{"compound": "bare Cu(111) surface", "system": "surface Cu atom (bonded to H and 9 Cu, and to Ge of the adsorbate; 0.1 Å above the adsorbate-free surface's top heavy atom; one of 2 alike) beside intact adsorbed GeH2, θ = 1.14 nm⁻²", "method": "r2SCAN+rVV10", "remark": "at best metastable, as a reacted form is lower", "bonded Cu–H distance [angstrom]": 1.66, "lower end of the Cu–Cu bond-length range [angstrom]": 2.49, "maximum bond distance r_max(Cu–Cu) [angstrom]": 2.62, "Cu–Ge bond length to the adsorbate [angstrom]": 2.55}